Calculated properties

MgOsO4 (Pnc2, No. 30)
functional: HSE06 hybrid DFT
remark: doubtful
computed direct gap E_g,dir: 1.070 eV

Co2SbAsS2 (P2_1, No. 4), +2% strain applied along the [001] axis
functional: GGA-PBEsol
computed direct gap E_g,dir: 0.629 eV

TlCu2InCl6 (R-3, No. 148), under an applied pressure of 1 GPa
functional: GW (G0W0@HSE06)
computed direct gap E_g,dir: 3.637 eV

ordered BeZn1.5Cd0.5SeTe2 (C2, No. 5), +2% axial strain along [100] at fixed cross-section
functional: HSE06 hybrid DFT
computed direct gap E_g,dir: 2.109 eV
elastic strain energy: 2.484 meV atom⁻¹
longitudinal stress in uniaxial tension (+) or compression (−): 1.541 GPa